Calculated properties

Crystal & Symmetry & System & Method & Remark & Result \\
\hline
TiWNiCu & P4mm & Zr substituting for Ti, 12.5% Zr & PBEsol & - & total spin magnetic moment of the cell 0.000 Bohr magnetons; largest single-site spin moment (m_max) 0.000 Bohr magnetons \\
CsK₂Cu₃Sb₂ & R3̄m, rhombohedral & neutral missing antimony atom, supercell of 32 atoms & mBEEF & doubtful & total spin magnetic moment of the cell 0.999 Bohr magnetons \\
BaSrCu & P1, triclinic & zinc substitutional on copper (site 2 of 2), 1 out of 12 & PBEsol & doubtful & total spin magnetic moment of the cell 0.925 Bohr magnetons \\
stannite Cu₂CdGeSe₄ & - & bismuth substitutional on cadmium, 1 out of 5 & WC & doubtful: the moment doesn't fit the electron count, so bands are partly filled on this k-mesh & total spin magnetic moment of the cell 0.759 Bohr magnetons; largest single-site spin moment (m_max) 0.100 Bohr magnetons \\
Ca₅VO₆ & C2/m, monoclinic & nitrogen substitutional on oxygen (site 1 of 2), 1 out of 24 & r²SCAN+rVV10 & not the ground state & total spin magnetic moment of the cell 11 Bohr magnetons; largest single-site spin moment (m_max) 2.404 Bohr magnetons \\
zinc-blende CdTe & - & molybdenum substitutional on cadmium, 1 out of 16 & TASK & doubtful: a missing or small moment may come from starting with too little spin, or none & total spin magnetic moment of the cell 0.007 Bohr magnetons; largest single-site spin moment (m_max) 0.000 Bohr magnetons \\
CuGaSi2O6 & R3 & neutral Cu-on-Ga antisite, 40-atom cell & r²SCAN+rVV10 & - & total spin magnetic moment of the cell 2 Bohr magnetons; largest single-site spin moment (m_max) 0.389 Bohr magnetons \\
trirutile Ta₂VO₆ & - & carbon substitutional on oxygen (site 1 of 2), 1 out of 24 & HSE06 & not the ground state & total spin magnetic moment of the cell 10 Bohr magnetons \\
CrI₃ & P3̄1m, trigonal & neutral hydrogen interstitial, supercell of 24 atoms & r²SCAN+D3(BJ) & - & total spin magnetic moment of the cell 19 Bohr magnetons; largest single-site spin moment (m_max) 3.360 Bohr magnetons \\
BaZrO₃ & I4/mcm, tetragonal & sodium substitutional on zirconium, 1 out of 8 & PBEsol & - & total spin magnetic moment of the cell 2.986 Bohr magnetons; largest single-site spin moment (m_max) 0.325 Bohr magnetons \\
stannite Cu₂HgSiTe₄ & I4̄2m, tetragonal & rhenium substitutional on mercury, 1 out of 5 & MVS & doubtful: the moment doesn't fit the electron count, so bands are partly filled on this k-mesh & total spin magnetic moment of the cell 0.748 Bohr magnetons; largest single-site spin moment (m_max) 0.322 Bohr magnetons \\
CuSiO₃ & Pmma, orthorhombic & scandium substitutional on copper, 25% Sc substitution & optB86b-vdW & not the ground state; doubtful: the cell isn't fully relaxed & total spin magnetic moment of the cell 2 Bohr magnetons; largest single-site spin moment (m_max) 0.571 Bohr magnetons \\
GeHfO₃ & R3m, rhombohedral & silver substitutional on germanium, 1 out of 7 & PBEsol & - & total spin magnetic moment of the cell 0.996 Bohr magnetons; largest single-site spin moment (m_max) 0.041 Bohr magnetons \\
CoAl₃ & P3̄m1, trigonal & neutral missing aluminum atom (12-fold site), supercell of 36 atoms & r²SCAN & doubtful & total spin magnetic moment of the cell 8.15 Bohr magnetons \\
zinc-blende BAs & - & platinum substitutional on boron, 1 out of 27 & HSE12s & doubtful & total spin magnetic moment of the cell 0.250 Bohr magnetons; largest single-site spin moment (m_max) 0.046 Bohr magnetons \\
Ga₃Al₃As₄Sb₂ & Pmm2, orthorhombic & neutral antisite gallium on the antimony sublattice (site 2 of 2), supercell of 24 atoms & r²SCAN+rVV10 & doubtful & total spin magnetic moment of the cell 0.465 Bohr magnetons; largest single-site spin moment (m_max) 0.079 Bohr magnetons \\